Within PBEsol+DMFT, V2Mo2S4TeSe3 [Pm] is found to have a largest paramagnetic-state d-shell local moment at long times of 0.574 μ_B, a largest instantaneous d-shell magnetic moment of 1.862 μ_B and a mass enhancement m*/m of 1.539.

TiMoNi2Al4 [Pmm2] was studied in PBEsol+DMFT, where its largest paramagnetic-state d-shell local moment at long times equals 0.225 μ_B and its largest instantaneous d-shell magnetic moment equals 1.744 μ_B.

Within PBEsol+DMFT, a film, in (001) orientation, of Ni8Ga2Sb (≈11-Å-thick layer with the outermost Ni substituted by Pt, indices in the ordered crystal's lattice basis) is found to have a largest paramagnetic-state d-shell local moment at long times of 0.208 μ_B, a largest instantaneous d-shell magnetic moment of 0.999 μ_B and a mass enhancement m*/m of 1.537.

Within PBEsol+DMFT, TiSi6C7 [Imm2] is found to have a largest paramagnetic-state d-shell local moment at long times of 0.022 μ_B and a largest instantaneous d-shell magnetic moment of 1.431 μ_B.

MnCo2Al [Fm-3m] was studied in PBEsol+DMFT, where its largest paramagnetic-state d-shell local moment at long times equals 3.237 μ_B and its largest instantaneous d-shell magnetic moment equals 3.460 μ_B.

Within PBEsol+DMFT, Hf3Ti3Al2 [Pmm2] is found to have a largest paramagnetic-state d-shell local moment at long times of 0.193 μ_B, a largest instantaneous d-shell magnetic moment of 1.656 μ_B and a mass enhancement m*/m of 1.129.

A neutral Fe vacancy in MnFeHfSi2 [I-4m2] (supercell of 25 atoms) was studied in PBEsol+DMFT, where its largest paramagnetic-state d-shell local moment at long times equals 2.435 μ_B and its largest instantaneous d-shell magnetic moment equals 2.858 μ_B.

A neutral Cr vacancy (site 2 of 2) in ZnCr2SnO6 [R3] (40-atom cell) was studied in PBEsol+DMFT, where its largest paramagnetic-state d-shell local moment at long times equals 2.934 μ_B and its largest instantaneous d-shell magnetic moment equals 3.077 μ_B.